Ni5Mg, (010)-oriented film, thickness ~11 Å, Pd replacing the outermost Ni atoms by r2SCAN -> net magnetic moment μ 0.3 μ_B/atom
WZrMn2O8 in Cmmm by GAM (remark: not the ground state) -> net magnetic moment μ 0.7 μ_B/atom
HoPO4 in I41/amd, (110) surface, 9.8 Å film by PBEsol -> net magnetic moment μ 0.7 μ_B/atom
Co3Mn2Ge in P-3m1, (10-10) slab, slab thickness = 6.9 Å by HSE06 -> net magnetic moment μ 2.0 μ_B/atom
HCoOCl in P63mc, (11-20) slab, slab thickness = 8.2 Å by PBEsol -> net magnetic moment μ 0.8 μ_B/atom
Pd2Ni6PtFeMn2 in P1 by HSE06 -> net magnetic moment μ 1.4 μ_B/atom
Ca2CuFeO3S, (100) film, about 8 Å thick, with Mn for the outermost Fe by HSE12s -> net magnetic moment μ 0.6 μ_B/atom
RuFeHfSr3O9 in P3m1 by PBEsol+U -> net magnetic moment μ 0.3 μ_B/atom
europium(II) iodide (EuI2) in Pnma, (001) slab, slab thickness = 8.2 Å by HISS -> net magnetic moment μ 2.3 μ_B/atom
FeZr3 in P4/mmm, (110) slab, slab thickness = 4.5 Å by HSE06 (remark: doubtful) -> net magnetic moment μ 0.0 μ_B/atom
IrCeGe3 in I4mm, (100) slab, slab thickness = 4.4 Å by r2SCAN -> net magnetic moment μ 0.1 μ_B/atom
Ni4Rh5 in I4/mmm, (001) slab, slab thickness = 5.5 Å by r2SCAN -> net magnetic moment μ 1.0 μ_B/atom
CdMn3Mg4S4Te4 in Cm by HSE06 -> net magnetic moment μ 0.9 μ_B/atom
VMoW2O8 in Cmmm, (010) slab, slab thickness = 6.8 Å by r2SCAN (remark: doubtful) -> net magnetic moment μ 0.1 μ_B/atom
CoRh2Ru in P4/mmm by r2SCAN -> net magnetic moment μ 0.6 μ_B/atom
uranium arsenide (UAs) in Pm-3m, (110) slab, slab thickness = 14.6 Å by LDA -> net magnetic moment μ 1.2 μ_B/atom